When a suspended 2.3 nm diameter [110]-oriented nanowire of Au [Fm-3m] (69 atoms per repeat, 300 K, current along the wire) is calculated with RPBE on rescaled r2SCAN geometries (remark: not checked against measurements), the ballistic conductance is 48.7 G₀, the Sharvin conductance per unit area is 0.877 ×10¹⁵ S/m², the ballistic conductance per unit area relative to bulk is 1.01 and the conductivity normalised by its bulk value at the same constant τ is 0.873.